Calculated properties

formula & case & method & remark & net number of Ir atoms deposited per unit area per cycle at 100 °C [atoms/nm²] & net number of Ir atoms deposited per unit area per cycle at 200 °C [atoms/nm²] & net number of Ir atoms deposited per unit area per cycle at 300 °C [atoms/nm²] & net number of Ir atoms deposited per unit area per cycle at 400 °C [atoms/nm²] \\
\hline
Ir-on-Ir(111) thermal ALD (Ir(hfac)(CO)$_{2}$ → SiH(CH$_{3}$)$_{3}$) & doses: 10 Pa for 2 s then 100 Pa for 10 s, with 5 s purges, hfac: hexafluoroacetylacetonate & a mean-field microkinetic model on RPBE//rev-vdW-DF2 (worse than guessing on published processes) & this model missed its lab check; the model has no sink for the precursor's carbon, so any that stays limits growth; no growth of Ir, with solid C favoured; that may be false, as this functional puts deposition too far uphill & 0.00 & 0.00 & 0.00 & 0.00 \\